| crystal | space group | system | method | remark | result |
|---|---|---|---|---|---|
| Al3Li | Pm-3m | interstitial Al, Al-Al dumbbell on Al's site, oriented about ⟨001⟩ | PBEsol + dilute-defect thermodynamics | not checked against measurements | effective formation energy at 300 °C in the stoichiometric crystal 2.56 eV; effective formation energy at 300 °C with 0.2 at.% excess Al 2.55 eV; effective formation energy at 300 °C with 0.2 at.% excess Li 2.58 eV |
| Ni1 Si2 | Fm-3m | Si_Ni antisite paired with an Ni interstitial, lowest such form found | r2SCAN + dilute-defect thermodynamics | not checked against measurements; which defect holds an off-stoichiometry is unsure | effective formation energy at 300 °C in the stoichiometric crystal 3.69 eV; effective formation energy at 300 °C with 0.2 at.% excess Ni 4.14 eV; effective formation energy at 300 °C with 0.2 at.% excess Si 3.40 eV |
| La1 Si2 | I41/amd | Si monovacancy | PBEsol + dilute-defect thermodynamics | the same calculation in r2SCAN missed its lab check on diffusion in compounds | effective formation energy at 300 °C in the stoichiometric crystal 1.03 eV; effective formation energy at 300 °C with 0.2 at.% excess La 0.00 eV; effective formation energy at 300 °C with 0.2 at.% excess Si 1.41 eV |
| Ru2 Si1 | Pnma | native Ru interstitial, Ru-Ru dumbbell on Ru's site, oriented about ⟨010⟩ | PBEsol + dilute-defect thermodynamics | not checked against measurements | effective formation energy at 300 °C in the stoichiometric crystal 4.45 eV; effective formation energy at 300 °C with 0.2 at.% excess Ru 4.11 eV; effective formation energy at 300 °C with 0.2 at.% excess Si 4.80 eV |
| Al3 Ru2 | I4/mmm | Al antisite on the Ru site | PBEsol + dilute-defect thermodynamics | not checked against measurements; uses lower magnetic states in which it wasn't relaxed | effective formation energy at 300 °C in the stoichiometric crystal 1.84 eV; effective formation energy at 300 °C with 0.2 at.% excess Al 0.00 eV; effective formation energy at 300 °C with 0.2 at.% excess Ru 3.68 eV |
| Al3 Ti1 | I4/mmm | Al monovacancy, site of multiplicity 4 and symmetry -4m2, D022 structure | PBEsol + dilute-defect thermodynamics | the same calculation in r2SCAN missed its lab check on diffusion in compounds | effective formation energy at 300 °C in the stoichiometric crystal 2.59 eV; effective formation energy at 300 °C with 0.2 at.% excess Al 2.90 eV; effective formation energy at 300 °C with 0.2 at.% excess Ti 2.27 eV |
| Al3 V1 | I4/mmm | native Al interstitial, Al-Al dumbbell on Al's site, oriented about ⟨001⟩, D022 structure | r2SCAN + dilute-defect thermodynamics | not checked against measurements; uses lower magnetic states in which it wasn't relaxed | effective formation energy at 300 °C in the stoichiometric crystal 5.13 eV; effective formation energy at 300 °C with 0.2 at.% excess Al 4.67 eV; effective formation energy at 300 °C with 0.2 at.% excess V 5.47 eV |
| Sc1 Si1 | Cmcm | Sc antisite on the Si site | RPBE + dilute-defect thermodynamics | not checked against measurements | effective formation energy at 300 °C in the stoichiometric crystal 3.91 eV; effective formation energy at 300 °C with 0.2 at.% excess Sc 0.04 eV; effective formation energy at 300 °C with 0.2 at.% excess Si 6.56 eV |
| Al2 Au1 | Fm-3m | Al antisite on the Au site | r2SCAN + dilute-defect thermodynamics | not checked against measurements | effective formation energy at 300 °C in the stoichiometric crystal 1.41 eV; effective formation energy at 300 °C with 0.2 at.% excess Al 0.00 eV; effective formation energy at 300 °C with 0.2 at.% excess Au 2.82 eV |
| Al5 Mo1 | R-3c | Mo antisite on the Al site, site of multiplicity 18 and symmetry .2 | PBEsol + dilute-defect thermodynamics | not checked against measurements | effective formation energy at 300 °C in the stoichiometric crystal 2.21 eV; effective formation energy at 300 °C with 0.2 at.% excess Al 3.11 eV; effective formation energy at 300 °C with 0.2 at.% excess Mo 0.00 eV |
| Os2Al3 | I4/mmm | interstitial Al, Al-Al dumbbell on Al's site, oriented about ⟨010⟩ | PBEsol + dilute-defect thermodynamics | not checked against measurements; uses lower magnetic states in which it wasn't relaxed | effective formation energy at 300 °C in the stoichiometric crystal 5.13 eV; effective formation energy at 300 °C with 0.2 at.% excess Al 4.59 eV; effective formation energy at 300 °C with 0.2 at.% excess Os 5.68 eV |
| PtAl | P213 | Al on Pt's site | r2SCAN + dilute-defect thermodynamics | not checked against measurements | effective formation energy at 300 °C in the stoichiometric crystal 2.43 eV; effective formation energy at 300 °C with 0.2 at.% excess Al 0.00 eV; effective formation energy at 300 °C with 0.2 at.% excess Pt 3.98 eV |
| Al3 Ni2 | P-3m1 | Ni monovacancy | RPBE + dilute-defect thermodynamics | the same calculation in r2SCAN missed its lab check on diffusion in compounds | effective formation energy at 300 °C in the stoichiometric crystal 0.69 eV; effective formation energy at 300 °C with 0.2 at.% excess Al 0.39 eV; effective formation energy at 300 °C with 0.2 at.% excess Ni 1.22 eV |
| Si1 Ta2 | I4/mcm | Si antisite on the Ta site | PBEsol + dilute-defect thermodynamics | not checked against measurements | effective formation energy at 300 °C in the stoichiometric crystal 2.51 eV; effective formation energy at 300 °C with 0.2 at.% excess Si 0.00 eV; effective formation energy at 300 °C with 0.2 at.% excess Ta 5.81 eV |
| Al1 Sc1 | Pm-3m | Sc_Al antisite paired with an Al interstitial, lowest such form found | RPBE + dilute-defect thermodynamics | not checked against measurements | effective formation energy at 300 °C in the stoichiometric crystal 3.41 eV; effective formation energy at 300 °C with 0.2 at.% excess Al 3.93 eV; effective formation energy at 300 °C with 0.2 at.% excess Sc 3.06 eV |
| Ni2Si | Pnma | Si on Ni's site, site of multiplicity 4 and symmetry .m., lowest such form found | RPBE + dilute-defect thermodynamics | not checked against measurements | effective formation energy at 300 °C in the stoichiometric crystal 2.24 eV; effective formation energy at 300 °C with 0.2 at.% excess Ni 3.05 eV; effective formation energy at 300 °C with 0.2 at.% excess Si -0.15 eV |
| Co1 Si2 | Fm-3m | Co monovacancy | RPBE + dilute-defect thermodynamics | the same calculation in r2SCAN missed its lab check on diffusion in compounds | effective formation energy at 300 °C in the stoichiometric crystal 0.75 eV; effective formation energy at 300 °C with 0.2 at.% excess Co 1.37 eV; effective formation energy at 300 °C with 0.2 at.% excess Si 0.39 eV |
| Al3Zr | I4/mmm | Zr on Al's site, site of multiplicity 4 and symmetry 4mm, D023 structure | RPBE + dilute-defect thermodynamics | not checked against measurements | effective formation energy at 300 °C in the stoichiometric crystal 1.43 eV; effective formation energy at 300 °C with 0.2 at.% excess Al 3.28 eV; effective formation energy at 300 °C with 0.2 at.% excess Zr 0.00 eV |
| Al8 Mo3 | C2/m | native Mo interstitial, in an open site, not as a dumbbell, lowest such form found, cell with β = 101° | PBEsol + dilute-defect thermodynamics | not checked against measurements | effective formation energy at 300 °C in the stoichiometric crystal 5.58 eV; effective formation energy at 300 °C with 0.2 at.% excess Al 6.92 eV; effective formation energy at 300 °C with 0.2 at.% excess Mo 4.34 eV |
| Al6 Re1 | Cmcm | Re antisite on the Al site, site of multiplicity 8 and symmetry m.. | RPBE + dilute-defect thermodynamics | not checked against measurements | effective formation energy at 300 °C in the stoichiometric crystal 1.84 eV; effective formation energy at 300 °C with 0.2 at.% excess Al 3.01 eV; effective formation energy at 300 °C with 0.2 at.% excess Re 0.00 eV |
| Si2 V1 | P6222 | vanadium monovacancy | PBEsol + dilute-defect thermodynamics | the same calculation in r2SCAN missed its lab check on diffusion in compounds | effective formation energy at 300 °C in the stoichiometric crystal 2.10 eV; effective formation energy at 300 °C with 0.2 at.% excess Si -0.01 eV; effective formation energy at 300 °C with 0.2 at.% excess V 3.49 eV |
| Al4 Ca1 | I4/mmm | Ca antisite on the Al site, site of multiplicity 4 and symmetry -4m2 | RPBE + dilute-defect thermodynamics | not checked against measurements | effective formation energy at 300 °C in the stoichiometric crystal 2.66 eV; effective formation energy at 300 °C with 0.2 at.% excess Al 3.29 eV; effective formation energy at 300 °C with 0.2 at.% excess Ca -0.07 eV |
| Zr4Al3 | P6/mmm | interstitial Al, Al-Al dumbbell on Al's site, oriented about ⟨112⟩ | RPBE + dilute-defect thermodynamics | not checked against measurements | effective formation energy at 300 °C in the stoichiometric crystal 4.03 eV; effective formation energy at 300 °C with 0.2 at.% excess Al 3.21 eV; effective formation energy at 300 °C with 0.2 at.% excess Zr 4.84 eV |
| Al5 W1 | P6322 | W antisite on the Al site, site of multiplicity 2 and symmetry 3.2, lowest such form found | RPBE + dilute-defect thermodynamics | not checked against measurements | effective formation energy at 300 °C in the stoichiometric crystal 1.65 eV; effective formation energy at 300 °C with 0.2 at.% excess Al 2.94 eV; effective formation energy at 300 °C with 0.2 at.% excess W -0.01 eV |